Simulation summary

When In2ZnSe4 (I-4) is measured, the band gap is 1.82 eV (defect chalcopyrite, photoelectric).
Task: estimate the r²SCAN result for defect chalcopyrite In<sub>2</sub>ZnSe<sub>4</sub>.
Answer: theoretical band gap 1.50 eV

Q: What does GGA-PBEsol give for intermetallic Fe<sub>2</sub>Co<sub>2</sub>PtNi (space group No. 38)?
A: The energy of formation is -0.06 eV/atom.

Q: What does GGA-PBEsol give for the Zn<sub>3</sub>S<sub>2</sub>Se(11-20) surface (space group No. 156) (7.7 Å thick)?
A: The ionization energy is 5.92 eV.

Q: What does GGA-PBE give for hafnium molybdenum titanium oxide (HfMo<sub>2</sub>TiO<sub>8</sub>) (space group No. 10)?
A: The density of states within about 0.4 eV of the Fermi level is 0.411 states/eV per atom, the spin polarisation near the Fermi level is 75.31 % and the largest spin moment on one atom is 1.517 μB.

Task: estimate the PBE+D3(BJ) result for half-Heusler BiCuMg (space group No. 216).
Answer: density of states within about 0.2 eV of the Fermi level 0.200 states/eV per atom and mean Fermi velocity 8.296 10⁵ m/s

Task: estimate the DFT-LDA result for a sheet of TiSnS2Se2 (space group C2/m) (1 layer).
Answer: cleavage energy 0.22 J/m2

Experimentally, the (001) surface of NaBr (Fm-3m) has a surface energy of 0.178 J/m² ((001) face, extrapolated to 0 K, cleavage or contact angle).
Task: estimate the AM05 result for the rocksalt NaBr(001) surface (11.9 Å thick).
Answer: surface energy 0.12 J/m2

Task: estimate the r²SCAN result for aluminum-site germanium (site 2 of 2) in indium gallium aluminum nitride (In<sub>3</sub>GaAl<sub>2</sub>N<sub>6</sub>) (space group No. 8) (substituted fraction x = 1/6).
Answer: theoretical widest gap near the Fermi level 1.094 eV and theoretical gap between filled and empty levels 0.000 eV